Calculated properties

1. In3Al2GaP5Bi (space group Cm, #8): r2SCAN Al–neighbour distance averaged over the 4 closest atoms 2.462 Å, Ga–neighbour distance averaged over the 4 closest atoms 2.496 Å
2. InB3As4 (space group Cm, #8): OFR2 volume per atom 16.9 Å^3/atom